Calculated properties

We ran r²SCAN on Fe3CoPtNi3 (space group No. 69) and found that its density of states within about 0.4 eV of the Fermi level is 0.669 states/eV per atom, its spin polarisation near the Fermi level is -58.54 % and its largest spin moment on one atom is 3.041 μB.
We ran r2SCAN+rVV10 on P substituting for Se (site 2 of 4) in Zn7S3Se4 (space group R3m) (1 in 12) (remark: doubtful: the moment doesn't fit the electron count, so bands are partly filled on this k-mesh) and found that its net spin moment of the cell is 0.556 μB and its largest spin moment on one atom is 0.112 μB.